Simulation summary

Task: estimate the DFT-r2SCAN result for KMn4Ir2As2 [P4/mmm].
Answer: calculated density 7.93 g/cm3, energy relative to competing phases 31 meV per atom, cohesion energy 4.27 eV per atom and electronic density of states at the Fermi level N(EF) 0.23 per eV per atom